With PBEsol on HSE06 geometries, we obtain for a Na dopant on an Al site (Na_{Al}) in alpha-Al2O3 (charge 0, spin 1, about C1 symmetry, nucleus: Na with 6 O at 2.04 to 2.24 Å, part of the defect, 2.1 Å from the atom with the most spin) (remark: the isotropic part lacks core polarization) a ²³Na isotropic hyperfine coupling constant of -4.36 MHz and an anisotropic HFCC b for Na-23 (A_parallel = a + 2b) of -3.04 MHz.